Computed values

When SiH2I adsorbed on Ni/Si-terminated NiSi(111) precovered with 1.9 Me-amd per nm² (1.54 nm² cell, Me-amd: N,N'-dimethylacetamidinate) is calculated with rev-vdW-DF2 (remark: the layer rearranges into a higher form than its reference, and a lower one may exist; the search may have missed a lower arrangement of the layer), the shortest bond from adsorbate Si to surface Si is 2.33 Å, the r(Si–H) within the adsorbate is 1.50 Å and the r(Si–I) within the adsorbate is 2.54 Å.